DFT results

SnCo3Fe2 (P4/nmm, no. 129) | PBEsol+DMFT at 600 K with a fixed double counting, paramagnetic | DMFT gap in the paramagnetic phase: 0.0 eV | largest single-axis instantaneous local moment from dynamical mean-field theory: 2.78 μB | max. long-lived local moment mz (DMFT, PM phase): 2.58 μB
Ti5Ga2N3 (R-3m, no. 166) | PBEsol+DMFT at 600 K with a fixed double counting, paramagnetic | DMFT gap in the paramagnetic phase: 0.0 eV | DFT+DMFT mass enhancement factor: 1.19 | DMFT electronic specific heat coefficient per formula unit: 19.4 mJ/(mol K²) | largest single-axis instantaneous local moment from dynamical mean-field theory: 1.55 μB | max. long-lived local moment mz (DMFT, PM phase): 0.14 μB
Ni2Fe4Sc2YSi6 (I4/mmm, no. 139), double counting: fixed, bands: pbesol, kelvin: 300 | PBEsol+DMFT at 300 K with a fixed double counting, paramagnetic | DMFT gap in the paramagnetic phase: 0.0 eV | DFT+DMFT mass enhancement factor: 3.12 | DMFT electronic specific heat coefficient per formula unit: 141.4 mJ/(mol K²) | max. long-lived local moment mz (DMFT, PM phase): 1.14 μB | largest single-axis instantaneous local moment from dynamical mean-field theory: 2.06 μB
FeZrSb (F-43m, no. 216), double counting: fixed, bands: r2scan, kelvin: 600 | r2SCAN+DMFT at 600 K with a fixed double counting, paramagnetic | DMFT gap in the paramagnetic phase: 0.0 eV | max. long-lived local moment mz (DMFT, PM phase): 1.09 μB
Nb8Ti2Te3Se13 (P3m1, no. 156), double counting: fixed, kelvin: 600 | PBEsol+DMFT at 600 K with a fixed double counting, paramagnetic | DMFT gap in the paramagnetic phase: 0.0 eV | DFT+DMFT mass enhancement factor: 2.00 | DMFT electronic specific heat coefficient per formula unit: 41.6 mJ/(mol K²) | max. long-lived local moment mz (DMFT, PM phase): 0.90 μB | largest single-axis instantaneous local moment from dynamical mean-field theory: 1.72 μB
Co9Si (R-3m, no. 166), double counting: fixed, bands: pbesol, kelvin: 600 | PBEsol+DMFT at 600 K with a fixed double counting, paramagnetic | DMFT gap in the paramagnetic phase: 0.0 eV | DFT+DMFT mass enhancement factor: 3.43 | DMFT electronic specific heat coefficient per formula unit: 356.8 mJ/(mol K²) | max. long-lived local moment mz (DMFT, PM phase): 1.36 μB | largest single-axis instantaneous local moment from dynamical mean-field theory: 1.78 μB
Rh2CoZr (Cmcm, no. 63), double counting: fixed, bands: r2scan, kelvin: 600 | r2SCAN+DMFT at 600 K with a fixed double counting, paramagnetic | DMFT gap in the paramagnetic phase: 0.0 eV | max. long-lived local moment mz (DMFT, PM phase): 0.79 μB | largest single-axis instantaneous local moment from dynamical mean-field theory: 1.60 μB
Fe8Si (R-3, no. 148), j: 0.95, double counting: fixed, bands: pbesol, kelvin: 600 | PBEsol+DMFT at 600 K with J = 0.95 eV and a fixed double counting, paramagnetic | DMFT gap in the paramagnetic phase: 0.0 eV | max. long-lived local moment mz (DMFT, PM phase): 1.97 μB | largest single-axis instantaneous local moment from dynamical mean-field theory: 2.45 μB
Al2Fe4GeSi (P1, no. 1), u: 6.8, double counting: fixed, bands: r2scan, kelvin: 600 | r2SCAN+DMFT at 600 K with U = 6.8 eV and a fixed double counting, paramagnetic | DMFT gap in the paramagnetic phase: 0.0 eV
VNbSrKO6 (Fddd, no. 70), double counting: following, bands: r2scan, kelvin: 600 | r2SCAN+DMFT at 600 K, paramagnetic | DMFT gap in the paramagnetic phase: 0.0 eV | max. long-lived local moment mz (DMFT, PM phase): 0.59 μB | largest single-axis instantaneous local moment from dynamical mean-field theory: 1.56 μB
Ga12Co3Mn (Amm2, no. 38), double counting: fixed, bands: pbesol, kelvin: 600 | PBEsol+DMFT at 600 K with a fixed double counting, paramagnetic | DMFT gap in the paramagnetic phase: 0.0 eV | DFT+DMFT mass enhancement factor: 1.36 | DMFT electronic specific heat coefficient per formula unit: 27.6 mJ/(mol K²) | local magnetic moment at long times in dynamical mean-field theory: 0.59 μB | DMFT instantaneous local magnetic moment: 1.97 μB
Mg8NiIn2 (Immm) | r2SCAN+DMFT at 600 K with a fixed double counting, paramagnetic | DMFT gap in the paramagnetic phase: 0.0 eV | DFT+DMFT mass enhancement factor: 1.02 | DMFT electronic specific heat coefficient per formula unit: 10.5 mJ/(mol K²) | largest single-axis instantaneous local moment from dynamical mean-field theory: 0.80 μB | max. long-lived local moment mz (DMFT, PM phase): 0.01 μB
Pd3Co2 (R-3m, no. 166) | PBEsol+DMFT at 600 K with a fixed double counting, paramagnetic | DMFT gap in the paramagnetic phase: 0.0 eV | DFT+DMFT mass enhancement factor: 2.91 | DMFT electronic specific heat coefficient per formula unit: 108.3 mJ/(mol K²) | DMFT instantaneous local magnetic moment: 1.89 μB | local magnetic moment at long times in dynamical mean-field theory: 1.45 μB
RuMn3 (Immm, no. 71), double counting: fixed, bands: r2scan, kelvin: 600 | r2SCAN+DMFT at 600 K with a fixed double counting, paramagnetic | DMFT gap in the paramagnetic phase: 0.0 eV | local magnetic moment at long times in dynamical mean-field theory: 2.84 μB | largest single-axis instantaneous local moment from dynamical mean-field theory: 3.22 μB
V8Sr7O24 (Pm-3m, no. 221), double counting: following, bands: pbesol, kelvin: 600 | PBEsol+DMFT at 600 K, paramagnetic | DMFT gap in the paramagnetic phase: 0.0 eV | DFT+DMFT mass enhancement factor: 1.45 | DMFT electronic specific heat coefficient per formula unit: 45.3 mJ/(mol K²) | max. long-lived local moment mz (DMFT, PM phase): 0.23 μB | largest single-axis instantaneous local moment from dynamical mean-field theory: 1.53 μB
CaYFe4Si4 (P4/mmm), double counting: fixed, bands: pbesol, kelvin: 600 | PBEsol+DMFT at 600 K with a fixed double counting, paramagnetic | DMFT gap in the paramagnetic phase: 0.0 eV | DFT+DMFT mass enhancement factor: 2.62 | DMFT electronic specific heat coefficient per formula unit: 89.1 mJ/(mol K²) | max. long-lived local moment mz (DMFT, PM phase): 1.23 μB | largest single-axis instantaneous local moment from dynamical mean-field theory: 2.05 μB
Fe2Sr3B4C4AsP (Aea2, no. 41), u: 5.6, double counting: fixed, bands: pbesol, kelvin: 600 | PBEsol+DMFT at 600 K with U = 5.6 eV and a fixed double counting, paramagnetic | DMFT gap in the paramagnetic phase: 0.0 eV | DFT+DMFT mass enhancement factor: 1.95 | DMFT electronic specific heat coefficient per formula unit: 15.2 mJ/(mol K²) | max. long-lived local moment mz (DMFT, PM phase): 0.80 μB | largest single-axis instantaneous local moment from dynamical mean-field theory: 1.98 μB
MoSi2-type Al2Fe, double counting: fixed, bands: r2scan, kelvin: 600 | r2SCAN+DMFT at 600 K with a fixed double counting, paramagnetic | DMFT gap in the paramagnetic phase: 0.0 eV | max. long-lived local moment mz (DMFT, PM phase): 0.03 μB | largest single-axis instantaneous local moment from dynamical mean-field theory: 1.54 μB
CoVAs (Pnma, no. 62), double counting: fixed, bands: r2scan, kelvin: 600 | r2SCAN+DMFT at 600 K with a fixed double counting, paramagnetic | DMFT gap in the paramagnetic phase: 0.0 eV | max. long-lived local moment mz (DMFT, PM phase): 0.70 μB | largest single-axis instantaneous local moment from dynamical mean-field theory: 2.03 μB
TaCo6Zn (Fm-3m), double counting: fixed, bands: pbesol, kelvin: 600 | PBEsol+DMFT at 600 K with a fixed double counting, paramagnetic | DMFT gap in the paramagnetic phase: 0.0 eV | DFT+DMFT mass enhancement factor: 2.15 | DMFT electronic specific heat coefficient per formula unit: 87.4 mJ/(mol K²) | max. long-lived local moment mz (DMFT, PM phase): 0.61 μB | largest single-axis instantaneous local moment from dynamical mean-field theory: 1.52 μB
Pd2NiCa (P4/mmm, no. 123), double counting: fixed, bands: pbesol, kelvin: 600 | PBEsol+DMFT at 600 K with a fixed double counting, paramagnetic | DMFT gap in the paramagnetic phase: 0.0 eV | DFT+DMFT mass enhancement factor: 2.56 | DMFT electronic specific heat coefficient per formula unit: 32.2 mJ/(mol K²) | max. long-lived local moment mz (DMFT, PM phase): 0.59 μB | largest single-axis instantaneous local moment from dynamical mean-field theory: 0.99 μB
RhCoSi (Cmcm, no. 63), double counting: fixed, bands: pbesol, kelvin: 600 | PBEsol+DMFT at 600 K with a fixed double counting, paramagnetic | DMFT gap in the paramagnetic phase: 0.0 eV | DFT+DMFT mass enhancement factor: 1.90 | DMFT electronic specific heat coefficient per formula unit: 13.4 mJ/(mol K²) | max. long-lived local moment mz (DMFT, PM phase): 0.50 μB | largest single-axis instantaneous local moment from dynamical mean-field theory: 1.46 μB
TiCa3N3 (Cmcm, no. 63) | PBEsol+DMFT at 600 K with a fixed double counting, paramagnetic | DMFT gap in the paramagnetic phase: 0.0 eV | DFT+DMFT mass enhancement factor: 1.41 | DMFT electronic specific heat coefficient per formula unit: 4.6 mJ/(mol K²) | largest single-axis instantaneous local moment from dynamical mean-field theory: 1.49 μB | max. long-lived local moment mz (DMFT, PM phase): 0.27 μB
Mo8Ba8O23 (I4/mmm, no. 139), double counting: fixed, bands: pbesol, kelvin: 600 | PBEsol+DMFT at 600 K with a fixed double counting, paramagnetic | DMFT gap in the paramagnetic phase: 0.0 eV | DFT+DMFT mass enhancement factor: 2.10 | DMFT electronic specific heat coefficient per formula unit: 113.7 mJ/(mol K²) | max. long-lived local moment mz (DMFT, PM phase): 1.36 μB | largest single-axis instantaneous local moment from dynamical mean-field theory: 2.15 μB
MnB4O7 (Cmcm, no. 63), double counting: following, bands: pbesol, kelvin: 600 | PBEsol+DMFT at 600 K with no U on the anions, paramagnetic | DMFT gap in the paramagnetic phase: 5.5 eV | max. long-lived local moment mz (DMFT, PM phase): 4.83 μB | largest single-axis instantaneous local moment from dynamical mean-field theory: 4.85 μB
Mn6VC3 (P63mc, no. 186), double counting: fixed, bands: pbesol, kelvin: 600 | PBEsol+DMFT at 600 K with a fixed double counting, paramagnetic | DMFT gap in the paramagnetic phase: 0.0 eV | DFT+DMFT mass enhancement factor: 2.27 | DMFT electronic specific heat coefficient per formula unit: 66.2 mJ/(mol K²) | max. long-lived local moment mz (DMFT, PM phase): 1.14 μB | largest single-axis instantaneous local moment from dynamical mean-field theory: 2.33 μB
Cr2Co4P3 (P-6), double counting: fixed, bands: pbesol, kelvin: 600 | PBEsol+DMFT at 600 K with a fixed double counting, paramagnetic | DMFT gap in the paramagnetic phase: 0.0 eV | max. long-lived local moment mz (DMFT, PM phase): 2.21 μB | largest single-axis instantaneous local moment from dynamical mean-field theory: 2.83 μB
Al9Mn8Ge7 (P4mm, no. 99), double counting: fixed, bands: r2scan, kelvin: 600 | r2SCAN+DMFT at 600 K with a fixed double counting, paramagnetic | DMFT gap in the paramagnetic phase: 0.0 eV | max. long-lived local moment mz (DMFT, PM phase): 1.99 μB | largest single-axis instantaneous local moment from dynamical mean-field theory: 2.60 μB
Ti7MnAl24 (P4/mmm), double counting: fixed, bands: pbesol, kelvin: 600 | PBEsol+DMFT at 600 K with a fixed double counting, paramagnetic | DMFT gap in the paramagnetic phase: 0.0 eV | DFT+DMFT mass enhancement factor: 1.81 | DMFT electronic specific heat coefficient per formula unit: 71.6 mJ/(mol K²) | local magnetic moment at long times in dynamical mean-field theory: 1.86 μB | DMFT instantaneous local magnetic moment: 2.6 μB
Ni2Pd3 (P-3m1), double counting: fixed, bands: r2scan, kelvin: 600 | r2SCAN+DMFT at 600 K with a fixed double counting, paramagnetic | DMFT gap in the paramagnetic phase: 0.0 eV | max. long-lived local moment mz (DMFT, PM phase): 0.53 μB | largest single-axis instantaneous local moment from dynamical mean-field theory: 1.06 μB
La3Mn2N6 (I4/mmm), double counting: following, bands: r2scan, kelvin: 600 | r2SCAN+DMFT at 600 K, paramagnetic | DMFT gap in the paramagnetic phase: 0.0 eV | local magnetic moment at long times in dynamical mean-field theory: 2.19 μB | DMFT instantaneous local magnetic moment: 2.69 μB
Al4Fe4Ge (P4/m, no. 83), double counting: fixed, bands: pbesol, kelvin: 600 | PBEsol+DMFT at 600 K with a fixed double counting, paramagnetic | DMFT gap in the paramagnetic phase: 0.0 eV | DFT+DMFT mass enhancement factor: 1.91 | DMFT electronic specific heat coefficient per formula unit: 51.6 mJ/(mol K²) | max. long-lived local moment mz (DMFT, PM phase): 0.69 μB | largest single-axis instantaneous local moment from dynamical mean-field theory: 1.81 μB